B4As3Sb (No. 8), -3% isotropic strain within the (001) plane | GLLB-SC | calculated smallest direct gap 1.610 eV
Sr2BiNbO6 (No. 87), under 7.5 GPa | HSE06@PBE | calculated smallest direct gap 3.294 eV